3C-SiC (F-43m), Na on C's site, charge +2, 1 unpaired electron, Na relaxed off the site, no free-carrier scattering, 1e20 defects/cm³, 300 K, relaxation-time approximation; PBEsol (partly with r2SCAN force constants) + T-matrix and Boltzmann transport (remark: the same calculation in r2SCAN missed its lab check on dopants that give free carriers; the defect's scattering is probably a little low; leaves out scattering by the defect's spin or reorientation; from a small supercell, whose images affect the defect strongly; rough, as an atom is too loosely held to be harmonic); ν at 50% cumulative κL 2.2 THz; MFP below which phonons contribute 50% of the lattice thermal conductivity 1300 nm
diamond cubic Si, Rh_Si, neutral, 1 unpaired electron, 1e20 defects/cm³, 300 K, relaxation-time approximation; PBEsol (partly with r2SCAN force constants) + T-matrix and Boltzmann transport (remark: the same calculation in r2SCAN missed its lab check; leaves out scattering by the defect's spin or reorientation; rough, as its electronic state depends on the k-points); ν at 50% cumulative κL 2.9 THz; MFP below which phonons contribute 50% of the lattice thermal conductivity 86 nm
C (Fd-3m), W on C's site, charge +2, W relaxed off the site, no free-carrier scattering, 1e20 defects/cm³, 300 K, relaxation-time approximation; HSE06 (partly with r2SCAN force constants) + T-matrix and Boltzmann transport (remark: the same calculation in r2SCAN missed its lab check on dopants that give free carriers; from a small supercell, whose images affect the defect strongly); ν at 50% cumulative κL 12 THz; MFP below which phonons contribute 50% of the lattice thermal conductivity 100 nm
bixbyite In2O3 (Ia-3), interstitial Ni, charge +2, 2 unpaired electrons, no free-carrier scattering, 1e20 defects/cm³, 300 K, relaxation-time approximation; PBEsol (partly with r2SCAN force constants) + T-matrix and Boltzmann transport (remark: the same calculation in r2SCAN missed its lab check on dopants that give free carriers; the defect's scattering is probably a little low; leaves out scattering by the defect's spin or reorientation); ν at 50% cumulative κL 1.2 THz; MFP below which phonons contribute 50% of the lattice thermal conductivity 150 nm
wurtzite InN (P63mc), Zr_In, charge +1, no free-carrier scattering, 1e20 defects/cm³, 300 K, relaxation-time approximation; r2SCAN + T-matrix and Boltzmann transport (remark: this method missed its lab check on dopants that give free carriers; the defect's scattering is probably a little low); ν at 50% cumulative κL 2.0 THz; MFP below which phonons contribute 50% of the lattice thermal conductivity 310 nm